First-principles data

Q: What does HSE06 give for MgB₂N₂ (space group #166) (temperature: 300, grain: 20)?
A: The HSE06 κph(300 K) along the crystallographic c axis from the Peierls–Boltzmann equation is 57.65 W/(m·K).

Task: estimate the r²SCAN result for Sc₃P₂S (space group #194).
Answer: resistivity × mean free path (ρλ) 24.8 10⁻¹⁶ Ω m², ρ × λ (best axis) 17.6 10⁻¹⁶ Ω m², resistivity–mean free path product along the least favorable axis 137.2 10⁻¹⁶ Ω m² and spin polarization of the current (negative for minority spin) 0.00 %

Task: estimate the r2SCAN+rVV10 result for Cs₃In₅F₁₂ (space group #115) (spin-unpolarized).
Answer: ρ 5.02 g/cc and cohesive energy (E_coh) 3.92 eV/atom

Task: estimate the HSE06+D3 result for Li₂Zn₂S₃ (space group #166).
Answer: V/N 14.8 Å³ per atom

Q: What does r2SCAN+U give for AgPb2Cu2V3O12 (space group I41/a) (temperature: 300)?
A: The r2SCAN+U BTE 4ph share of heat-carrying phonon scattering at T = 300 K is 17.5 % and the MFP above which phonons contribute half of κL at 300 K from the Boltzmann transport equation with r²SCAN+U is 0.9 nm.

Task: estimate the r2SCAN+rVV10 result for Cs₂(NO₃)Cl (space group #62).
Answer: V/N 23.5 Å³ per atom

Q: What does r2SCAN+rVV10 give for SiS₂F₁₂ (120) (space group #58)?
A: The surface energy γ is 0.21 J/m².

Q: What does r²SCAN give for Zr₂InC (space group #166)?
A: The formation energy is -0.81 eV/atom.

Q: What does G0W0 with spin-orbit coupling give for MgIn₂SnAs₄ (space group #121)?
A: The computed electronic band gap is 0.91 eV.

Q: What does r²SCAN give for Sc₂Sn₃TeO₁₂ (space group #65) (temperature: 300)?
A: The κL along c at 300 K (r2SCAN-BTE) is 26.45 W/(m·K) and the r2SCAN gain in phonon thermal conductivity at 300 K with all elements monoisotopic is 2.7 %.

Q: What does r2SCAN+rVV10 give for RuN3Cl2 (space group P-1)?
A: The magnetization M is 0.00 μB/atom.

Q: What does r2SCAN+U give for Be₁₅FeO₁₆ (space group #8)?
A: The shear modulus is 129 GPa and the Young's modulus (Y) is 323 GPa.